Computed values

Mg<sub>4</sub>TeSe<sub>2</sub>S (space group P-4m2, No. 115) by r2SCAN+rVV10 → elastic constant C<sub>11</sub> 78.1 GPa, elastic constant C<sub>12</sub> 29.5 GPa, elastic constant C<sub>13</sub> 43.5 GPa, elastic constant C<sub>33</sub> 56.2 GPa, elastic constant C<sub>44</sub> 23.4 GPa, elastic constant C<sub>66</sub> 11.5 GPa
Ba2AgPtO6 (space group I4/m) by HSE → calculated VBM–CBM gap 0.43 eV
CaLaIr2Zn (space group Imm2) by r²SCAN → calculated energy gap including spin-orbit interaction 0.00 eV
Hf<sub>2</sub>Nb<sub>2</sub>Al<sub>3</sub> (space group P6/mmm, No. 191) by r²SCAN → D(E<sub>F</sub>) with spin-orbit interaction 0.43 per eV per atom, cohesion energy calculated with SO coupling 5.54 eV atom⁻¹